* MoO2Cl2 adsorbed on amorphous InGaZnO4 with 6.9 OH per nm², coverage 0.86 per nm², reacted: split into MoO2Cl (on O) and Cl (on Ga), 1 Mo-Cl bond opened: HSE06-D3//r²SCAN+rVV10 (remark: not checked against measurements; one small patch, and a learned potential made the glass; the surface is metastable, as it has a lower form; other products may be lower) adsorption energy with surface reaction, referenced to the gas-phase molecule (exothermic negative) -2.28 eV